Calculated properties

When an O atom (bonded to 2 In and 2 Zn; 3.01 Å from the defect) at an O vacancy holding two H (charge 0; as two H on metals; the missing O was bonded to 1 In, 1 Ga and 1 Zn; nearest metals Ga at 1.7 Å, Zn at 1.8 Å, In at 2.7 Å, Zn at 2.8 Å and In at 3.5 Å) in InGaZnO₄ (amorphous, low density, 5.24 g/cm³) is calculated with r²SCAN (remark: such values missed their lab check; a learned potential made the glass), the quadrupole coupling C_Q of ¹⁷O is 3.22 MHz and the field-gradient asymmetry η is 0.85. We ran r²SCAN+rVV10 on wurtzite AlN doped with 8.33% Sc on the cation sites ((0001) epitaxial film, +3% biaxial strain, alloy modeled by one Al₄₄Sc₄N₄₈ SQS) and found that its mean Bader charge of Al is 2.49 e, its mean Bader charge of Sc is 1.91 e and its mean Bader charge of N is -2.45 e. We ran scalar-relativistic PBE0 on a pair of neutral Ar and Pb atoms in vacuum (lowest electronic state found, classical scattering, repulsive part of the potential, vs. center-of-mass energy) (remark: not checked against measurements) and found that its momentum-transfer cross section (at 100 eV) is 4.92 Å², its momentum-transfer cross section (at 300 eV) is 2.95 Å², its momentum-transfer cross section (at 1000 eV) is 1.57 Å² and its momentum-transfer cross section (at 3000 eV) is 0.802 Å². When the reaction O-[C4H12NSi]* + MoO2Cl2 → O-MoOCl2(O[C4H12NSi])* at a full inhibitor layer of bis(dimethylamino)dimethylsilane (bound by SiMe2(NMe2)2 + H* → SiC4H12N* + C2H7N; 1.8 per nm²) on a-Al₂O₃ with an OH site density of 7.2 sites/nm² (1.11 nm² periodic slab, gas held at 10 Pa) is calculated with transition-state theory on HSE06-D3(BJ)//r²SCAN+rVV10 (remark: not checked against measurements; one patch of a glass that a learned potential made; the product can fall back, so it assumes a further step that takes 1 s; the slab has a lower form; with estimated vibrations), the log10 of the net rate per site in s⁻¹, ignoring competing reactions (250 °C) is -9.7, the log10 of the net rate per site in s⁻¹, ignoring competing reactions (400 °C) is -6.2 and the log10 of the net rate per site in s⁻¹, ignoring competing reactions (550 °C) is -7.2. When TiCl₄/r-SnO₂(110) (clean) (undissociated, 0.78 molecules/nm²) is calculated with RPA+rSE@PBEsol//r²SCAN+rVV10 (remark: not checked against measurements; partly dissociated, with a bond stretched by over 18%; depends on the slab's thickness; at best metastable, as a reacted form is lower in r2SCAN+rVV10), the adsorption energy (negative if bound) is -2.24 eV. We ran transition-state theory on r²SCAN+rVV10 on the reaction Si-C + NH3 → Si-NH2 + H-C of one molecule with one Si-C bond in Si₂₈B₂₄N₅₄C₈H₁₀ model of amorphous SiBCN with 8 at.% hydrogen (single typical site: bond length 1.88 Å, Si under attack with 3 N and 1 C neighbors, departing C with 1 B and 3 Si neighbors and angles to the bond of 77°, 99° and 115°) (remark: not checked against measurements; the glass is a bond-switching model; other bonds change too; this glass's gap and easiest reactions may be those of defects; may be several orders of magnitude too high; the highest of 2 saddles; the H passes by way of another atom; a higher saddle may lie on the way; the search may have missed a lower form; counted from a lower form of the glass; no tunnelling or back reaction) and found that its log10 of the rate per bond in s⁻¹ (in equilibrium with the gas at 1 bar, 25 °C) is -49.2. When gaseous RuS2⁺ (doublet, rearranged, cation of: ruthenium disulfide) is calculated with ωB97X-D3(BJ), the zero-point energy is 0.084 eV. When an O atom (bonded to 1 In and 2 Ga; 2.74 Å from the defect) at an O vacancy holding one H (charge -1; as H on metal; the missing O was bonded to 1 In and 2 Ga; nearest metals Ga at 1.8 Å, In at 2.0 Å, Ga at 2.7 Å, Ga at 3.0 Å and Ga at 3.5 Å) in amorphous In-Ga oxide (In:Ga = 3:1) is calculated with r²SCAN (remark: such values missed their lab check; a learned potential made the glass; it may ionize in a larger cell; metals trap two of the electrons, and in HSE06 such forms are almost never as stable as charge +1), the quadrupole coupling C_Q of ¹⁷O is 5.89 MHz and the field-gradient asymmetry η is 0.47. We ran r²SCAN+rVV10 on the reaction O-[C3H9Si]* + Hf(OiPr)4 → O-Hf(OiPr)3* + [C3H9Si]OiPr (Hf(OiPr)4 = tetraisopropoxohafnium) at a full inhibitor layer of (dimethylamino)trimethylsilane (bound by SiMe3(NMe2) + H* → SiC3H9* + C2H7N; 2.8 per nm²) on a-SiO₂ with an OH site density of 4.1 sites/nm² (1.45 nm² of surface per supercell) (remark: an unconfirmed saddle; one patch of a glass that a learned potential made; the slab has a lower form) and found that its reacting Si-O distance at the transition state (shorter of two) is 1.81 Å, its reacting Si-O distance at the transition state (longer of two) is 2.45 Å, its reacting Hf-O distance at the transition state (shorter of two) is 2.02 Å and its reacting Hf-O distance at the transition state (longer of two) is 2.47 Å. We ran DD-r²SCAN on a N antisite on the Al site in AlN (total spin moment of 0 μB in the 0 charge state and 1 μB in the -1 charge state, with a metastable structure in the -1 charge state) (remark: a lower electronic state was found; such values missed their lab check) and found that its emission width at 0 K (electron capture at charge 0) is 0.51 eV and its emission width at 0 K (hole capture at charge -1) is 0.43 eV. When Al:ZrO₂ in the antipolar Pbca phase, 6.25 cation% Al, with compensating V_O on 1.56% of O sites (εxx = εyy = -1% referred to the polar phase's (111) plane, this phase's own lowest-energy orientation, one SQS realization, Zr₃₀Al₂O₆₃) is calculated with r²SCAN+rVV10 (remark: not checked against measurements; the polar phase is strongly distorted), the energy relative to the polar Pca21 film is 1.7 meV per formula unit. When the gas-phase DEA process e⁻ + As(OH) → As + OH⁻ is calculated with r²SCAN-D4//ωB97X-D3(BJ) (remark: not checked against measurements), the thermochemical threshold energy at 0 K is 1.63 eV.